## beta-Si3N4 (P63/m), (0001) surface, 4.4 Å film
DFT (PBE) results
ionization energy: 5.84 eV

## monoclinic BiSb3Se2Te4 (Cm), 2D sheet, thickness 1 layer
HSE06@PBE results
ionization energy: 5.12 eV

## GaP, (11-20) film, about 8 Å thick, with Sb for the outermost P
DFT (PBEsol) results
ionization energy: 5.01 eV

## orthorhombic Ag2S (Cmcm), (100) face, 9.3 Å thin film
DFT (PBEsol) results
ionization energy: 5.61 eV

## epsilon-InSe (P-6m2), sheet, 1 layer
DFT-LDA results
ionization energy: 6.22 eV

## trigonal Mg3ZnO4 (P3m1), (11-20) face, 4.9 Å thin film
WC results
ionization energy: 5.16 eV

## rhombohedral In4GaSb5 (R3m), (11-20) face, 4.6 Å thin film
DFT (PBEsol) results
ionization energy: 4.83 eV

## zincblende AlP, (110) face, 5.8 Å thin film
WC results
ionization energy: 5.38 eV